Calculations on BaAc₄NiS₄ (Cmcm) with r2SCAN meta-GGA yield a volume of 29.0 Å³ per atom. Calculations on manganese pyroarsenate (P2₁/c) with r2SCAN meta-GGA yield a shear modulus of 40 GPa and a Young's modulus of 105 GPa. With r2SCANh, we obtain for Bi₂MnO₄ (P4₂/mbc) an energy of formation of -1.46 eV per atom. Calculations on the (221) face of Y₃Pd₂ (P4/mbm) with r2SCAN meta-GGA yield a work function of 3.18 eV. With DFT (PBEsol), we obtain for Mg3In2Si3O12 (Pnma) a net moment of 0.00 μB per atom. With r2SCAN+rVV10, we obtain for CsTaWN₄ (R-3m) a volume of 21.7 Å³ per atom. Calculations on a neutral O-site vacancy in layered perovskite distrontium ruthenate (O-rich) with r2SCAN meta-GGA yield a defect formation energy of 3.72 eV. Calculations on CsHg₂ (Imma) with r2SCAN+rVV10 yield a volume of 35.9 Å³ per atom. Calculations on Pb15Zr16O45(TeO3) (C2) with HSE06 hybrid DFT yield a calculated band gap of 2.13 eV. With r2SCAN meta-GGA, we obtain for the (10-12) face of Ni₂AlSi (P6₃/mmc) (no spin) a surface energy of 2.03 J/m². Calculations on SrY3O5 (Cmcm) with r2SCAN+rVV10 yield a density of 5.48 g/cm³, an energy above competing phases of 97 meV/atom, a cohesive energy of 6.76 eV/atom and a states at Fermi level of 0.20 per eV per atom. Calculations on LuHf₂Pt₃Sn₂Bi (Cmc2₁) with r2SCAN meta-GGA yield an energy of formation of -0.84 eV per atom. Calculations on FeNi₃ (Cmmm) with r2SCAN meta-GGA yield a mean surface energy of the equilibrium shape of 2.34 J/m², a flatness of the equilibrium shape of 1, an elongation of the equilibrium shape of 1.02, a sphericity of the equilibrium shape of 0.93 and a formation energy of a 5 nm particle of 0.113 eV per atom. Calculations on Sr3Al2F12 (Ia-3d) with r2SCAN meta-GGA yield an energy of formation of -4.01 eV per atom. Calculations on GaAlSe3 (Cmc21) with r2SCAN+rVV10 yield an energy of formation of -0.83 eV per atom. Calculations on Y₆Co₂Zn (Immm) with r2SCAN meta-GGA yield a density of 5.32 g/cm³, an energy above competing phases of 20 meV/atom, a cohesive energy of 4.08 eV/atom and a states at Fermi level of 0.78 per eV per atom. Calculations on MgSi₂B₁₂ (Imma) with HSE06 hybrid DFT yield a calculated least direct gap of 1.47 eV. Calculations on NaTi₂N₃ (Cmc2₁) with r2SCAN meta-GGA yield a shear modulus of 49 GPa and a Young's modulus of 128 GPa. Calculations on the (201) face of Mo₂GaB₂ (P4/mbm) with r2SCAN meta-GGA yield a surface energy of 2.04 J/m². Calculations on a neutral Hg-site vacancy in ordered Hg₀.₄₅Cd₀.₄₅Zn₀.₁Te₀.₂S₀.₈ (P-4) with r2SCAN+rVV10 yield a change of the net moment by a vacancy of 0.00 μB. Calculations on Na₂NiN (P-3m1) with r2SCAN meta-GGA yield a net moment of 0.00 μB per atom. Calculations on the (210) surface of CaTaO3 (Pnma) with r2SCAN meta-GGA yield a work function of 2.90 eV. Calculations on barium metatantalate (Cmcm) with r2SCAN meta-GGA yield a calculated band gap of 3.61 eV. In experiments on BaTa2O6 (orthorhombic), the band gap is 4.1 eV. Calculations on CoAl₃O₆ (R-3) with r2SCAN meta-GGA yield a bulk modulus of 260 GPa.